[PW91] NbN [Fm-3m], on the lattice of ZrN: density of states within about 0.2 eV of the Fermi energy = 0.564 states/eV per atom, mean magnitude of the group velocity on the Fermi surface = 7.211 10⁵ m/s
[MACE-MPA-0 (machine-learned potential)] CSi2 [#164], -0.75% uniaxial strain along [11-20]: elastic strain energy = 0.334 meV atom⁻¹, uniaxial stress (tension positive) = -1.213 GPa